Calculated properties

With r²SCAN+rVV10, we obtain for CaLu2O4 (Pnma) an energy of formation of -3.71 eV per atom.
Calculations on ThSnS3 (Pnma) with r²SCAN+rVV10 yield a calculated band gap of 2.06 eV.
With PET-MAD, we obtain for the (101) surface of marcasite-type RuP2 (Pnnm) an adsorption energy of whole CH4 by a learned potential, which relaxed the structures of -0.25 eV.
With HSE06 configuration-coordinate curves (equal parabolas), with PBE+U band edges corrected to HSE06, we obtain for Ca–S in Ga32In4N36 a barrier to hole capture of 0.0206 eV.
Calculations on 47% GaAs-alloyed InAs:Be (N_Be = 10^19.15 cm⁻³, T_growth = 900 °C, anion share = 0.7) with VASP (PBEsol with hybrid band edges) yield a log10 of the holes per cm³ of 19.15, an acceptor level of 0.0173 eV, a log10 of the compensating charge per cm³ of 17.17 and a supersaturation of -0.337 eV.
Calculations on InP: InP with 3 P removed, in charge state +1, structure 0c8445 with our DFT code (PBEsol) yield an energy from the start of 0.22 eV.
With the study of a defect (r²SCAN+rVV10, against HSE06's band edges), we obtain for interstitial H in CsNaTe (P4/nmm) a defect's formation energy in mid-gap, under the growth that favours it of 2.10 eV.
With r2SCAN, we obtain for AcRuSn2 (Cmcm) a volume of 26.7 Å³ per atom.
With r²SCAN+rVV10, we obtain for tungsten trisulfide (10-1) (P2_1/m) a surface energy of 0.17 J/m².
With r²SCAN+rVV10, we obtain for O12Y4Zr3 (P-1) an energy of formation of -3.90 eV per atom.
Calculations on Ce2Hf4Re3W9 (P-3m1) with PBE yield an energy of formation of -0.09 eV per atom.
Calculations on cubic perovskite cesium calcium chloride with r²SCAN+rVV10 yield a calculated least direct gap of 6.32 eV.
Calculations on ThTeF2 (Pmmn) with r²SCAN+D4 yield an energy of formation of -3.32 eV per atom.
With PBE, we obtain for AcIn3Pd2 (P6/mmm) a volume of 23.5 Å³ per atom.
Calculations on NdO5SiTm (P2_1/c) with r2SCAN yield an energy of formation of -3.59 eV per atom.
With PBE, we obtain for the (10-11) surface of SrRh3B2 (P6/mmm) a surface energy of 1.42 J/m².